Calculated properties

[r2SCAN + one-dimensional multiphonon theory with HSE06 coupling] α-quartz SiO₂, substitutional Se impurity at the O site (SeO), net spin moment: 1 μB for charge -1, 0 μB for charge -2, metastable defect configuration for charge -1 (remark: one charge is never the lowest (negative U); the repulsion is overstated; such values missed their lab check badly, and real capture can be far faster): electron capture cross section by direct multiphonon emission at room temperature for the defect in charge state -1 = 4.5e-23 cm²
[HSE06 hybrid DFT] sapphire (Al₂O₃), vacancy-vacancy pair (VO–VO), charge -1, spin 1/2, about Ci symmetry, nucleus: Al with 6 O at 1.84 to 1.98 Å, 5.52 Å from the atom with the most spin, mean of 2 alike (remark: the isotropic part lacks core polarization): isotropic component of the aluminum-27 hyperfine interaction = 16.1 MHz, b(²⁷Al) = (A∥ − A_iso)/2 = 0.65 MHz
[rev-vdW-DF2] 3-layer stack of BN in Ab Ba Ab stacking, atomic planes listed from the bottom, A/B/C for anions and a/b/c for cations (remark: not checked against measurements): avg. ESP at layer 2 atoms minus avg. ESP at layer 1 atoms (bottom-up numbering) = 26.9 mV, avg. ESP at layer 3 atoms minus avg. ESP at layer 2 atoms (bottom-up numbering) = -26.9 mV
[HISS] Ga on Hf's site near the interface of amorphous HfO2 on amorphous InGaZn4O7, 3.8 Å into the amorphous HfO2 from interface 1, at a site bonded to 7 O (remark: one site in one model; shallow levels aren't counted; includes a wider rearrangement of the stack; its depth differs with its charge): stable defect charge at EF − EV = 0, with EV that of a-InGaZn₄O₇ = 1 e, stable charge state with the Fermi level at the conduction band minimum of a-InGaZn₄O₇ = -1 e
[scalar-relativistic Hartree-Fock] neutral Ni atom interacting with a neutral La atom in vacuum, lowest electronic state found, unrestricted calculation (remark: unlike r2SCAN's): excess of α over β electrons at an interatomic distance of 0.45 Å = 5, excess of α over β electrons at an interatomic distance of 0.6 Å = 1, excess of α over β electrons at an interatomic distance of 2 Å = 3
[PBEsol on rescaled r2SCAN geometries] cubic Cu (space group Fm-3m, No. 225), isolated [110] nanowire with a diameter of 1.99 nm, made, 69-atom repeat unit (remark: not checked against measurements): formation energy per atom relative to the parent bulk crystal at 0 K = 0.256 eV atom⁻¹, energy relative to bulk, normalised to the nominal surface area (T = 0 K) = 1.80 J m⁻²
[rev-vdW-DF2] Al/Sc-terminated Al₃Sc(111): AlH₂(N(CH₃)₃)* -> AlH₂* + N(CH₃)₃* (remark: this method puts whole depositions too far uphill): ΔrE for separately adsorbed species = 0.05 eV
[harmonic transition-state theory on rev-vdW-DF2] BHOC(CF₃)(CHC(CF₃)(O))* → BOC(CF₃)(CHC(CF₃)(O))* + H* on Ru(0001) (remark: this method missed its lab check on barriers): log10(k1/s⁻¹), forward step, T = 200 °C = 11.7, log10(k1/s⁻¹), forward step, T = 300 °C = 12.0, log10(k1/s⁻¹), forward step, T = 400 °C = 12.2, log₁₀(k_−1/s⁻¹), reverse step, per site with θ = 1 for each reacting adsorbate, T = 300 °C = 11.5
[LAK on r2SCAN geometries] amorphous In-Ga-Zn-O (In:Ga:Zn = 5:1:3), metal with the most spin at an O vacancy (charge +1) (remark: not checked against measurements; a learned potential made the glass; the isotropic part lacks core polarization; such forms are almost never the stable ones; most sites may ionize in a larger cell; some sites aren't minima in HSE06; some sites ionize in HSE06): isotropic ¹¹⁵In hyperfine coupling (mean over 7 sites where that is In) = 2489 MHz, A_iso(¹¹⁵In) (min. of 7 sites where that metal is In) = 755 MHz, ¹¹⁵In contact hyperfine constant (max over sites where that atom is In, N = 7) = 4137 MHz, scatter (1σ) of the isotropic ¹¹⁵In hyperfine coupling (over 7 sites where that is In) = 1359 MHz, isotropic ¹¹⁵In hyperfine coupling (mean over the 4 sites where it's bonded to 4 O) = 2633 MHz, isotropic ¹¹⁵In hyperfine coupling (mean over the 3 sites where it's bonded to 5 O) = 2297 MHz
[PBEsol ΔSCF on HSE06 geometries] Al₀.₂₅Ga₀.₇₅N/GaN(0001) with the Al₀.₂₅Ga₀.₇₅N coherently strained to the substrate, mean line of the regular Ga atoms inside the Al0.25Ga0.75N in a stack (remark: one small model of the interface; the alloy is an ordered stand-in; includes this model's interface dipole): Ga 2p chemical shift from the average binding energy in the bulk-like region of the GaN = 0.10 eV
[PBEsol on rescaled r2SCAN geometries] Al (space group Fm-3m), cleavage through a sheet of Cd on Al sites in the (111) plane, 3.63 Cd per nm² or 1 per 4 primitive cells of the plane, neutral cell, cut between atomic planes 2.30 Å apart (remark: not checked against measurements): rigid ΔW_sep per Cd atom (doped minus pure crystal) = -0.43 eV, maximum traction under rigid separation (estimated at the r2SCAN peak-traction opening) = 10.6 GPa, relative change in maximum cleavage stress with respect to the pristine crystal, estimated at the separation where the r²SCAN traction peaks = -12.6 %
[LAK on r2SCAN geometries] low-density amorphous structure of InGaZnO₄ at 5.24 grams per cubic centimetre, O atom (bonded to 2 In and 1 Ga; 2.64 Å from the defect) at interstitial H (charge -1; as H on metal; nearest metals Zn at 1.8 Å, In at 1.9 Å, In at 2.8 Å, Ga at 2.8 Å and In at 3.1 Å) (remark: such values missed their lab check; a learned potential made the glass; usually not the lowest form at this charge): C_Q(¹⁷O) = 5.18 MHz